Simulation summary

Q: What does HSE06 ΔSCF on r2SCAN geometries give for an In atom (neighbours O at 2.08, 2.09, 2.16 and 2.16 Å; H at 1.87 Å; nearest metal Ga at 3.17 Å; 1.87 Å from the defect) at an O vacancy holding one H (charge +1; as H on metal; the missing O was bonded to 2 In and 1 Ga; nearest metals In at 2.0 Å, Ga at 2.0 Å, In at 2.1 Å, Ga at 3.0 Å and In at 3.5 Å) in a-InGaZnO₄ at a low density of 5.24 g/cm³ (remark: not checked against measurements; a learned potential made the glass; without the cell's charged background, about 0.2 eV higher per unit of positive charge)?
A: The core-level In 3d binding-energy shift (relative to its element's mean in the defect-free film) is 0.14 eV.